crystal & symmetry & system & theory & EST [eV] & energy level above the valence band maximum [eV] & energy cost of the lattice distortion [eV] \\
\hline
BaTeO3 & P21/m & self-trapped hole & r2SCAN & 0.49 & 1.56 & 1.07 \\